Calculated properties

According to PBEsol on r²SCAN+rVV10 geometries, an M-phase (P21/c) Hf0.5Zr0.5O2 (011) film with 8 layers of metal ions and vacuum on both sides (alternating Hf/Zr layers, coverage of 3 HCl per 38 Å² surface cell on each side) (remark: not checked against measurements) has a surface energy σ (mean of both faces, relative to the crystal and free HCl at 0 K) of -0.3 J/m^2, a total energy referenced to the bulk monoclinic (P21/c) crystal and isolated HCl molecules at T = 0 K of -85.0 meV per cation and an E_ads per HCl on the clean slab (negative if exothermic) of -1.446 eV.